- Sc2TeSe (P6_3/mmc), iodine incorporated on the tellurium sublattice (I_Te), on 1 of 8 sublattice sites: DFT-LDA DOS within ~0.4 eV of E_F 0.515 states/eV per atom